Computed values

According to r2SCAN on r2SCAN+rVV10 geometries, a surface Ir atom (bonded to O and 9 Ir, and to Cl of the adsorbate; 1.2 Å below the adsorbate-free surface's top heavy atom; one of 3 alike) beside reacted ClF3 (split into Cl (on Ir) and 3 × F (on Ir)) on (2×2)-O_fcc/Ir(111) at θ_O = 0.25 (at a coverage of 0.98/nm²) (remark: other products may be lower) has a Bader charge of Ir (ground state) of 0.34 e and a Bader charge of Ir (with the core hole, counting its charge) of 0.17 e.